Task: estimate the MACE-MPA-0 (machine-learned potential) result for ordered PbZr0.5Hf0.5O3 in Amm2.
Answer: volume 15 Å^3/atom

Task: estimate the PBE+U result for RbK2CrO3 in C2/m.
Answer: volume 20 Å^3/atom